{"formula": "Tl2OsCl3Br3", "sg": "Fmm2", "case": "(001)-plane biaxial strain: +3.6%", "xc": "DFT-PBEsol", "density of states within about 0.2 eV of the Fermi energy [states/eV per atom]": 0.511, "spin polarisation in the vicinity of the Fermi level [%]": -95.26, "maximum site-projected spin moment [Bohr magnetons]": 1.252, "strain energy Es [meV per atom]": 4.138, "mean in-plane stress σ∥ (positive = tensile) [GPa]": 0.661}
{"formula": "Hf2ZrC2N", "sg": "P3m1", "xc": "PET-OMat-S (machine-learned potential)", "remark": "without LO-TO splitting", "highest Γ-point phonon frequency [1/cm]": 630}